| Compound | Case | Method | Remark | Isotropic component of the boron-11 hyperfine interaction [MHz] | b(¹¹B) (A∥ = a + 2b) [MHz] |
|---|---|---|---|---|---|
| zinc blende boron nitride | chromium-for-boron substitution, charge -1, spin 2, about Cs symmetry, nucleus: B with 4 N at 1.51 to 1.58 Å, 2.61 Å from the atom with the most spin, mean of 2 alike | HSE06 | in a test radical the isotropic part was over 25% off the all-electron value | 4.48 | 1.17 |